First-principles data

r2SCAN with HSE06 band edges run on zirconium fluoride [#14], tantalum on the zirconium site, optimal growth conditions for forming the defect (remark: further charges may be stable) finished: ΔHf (EF = E_VBM + Eg/2) = -1.91 eV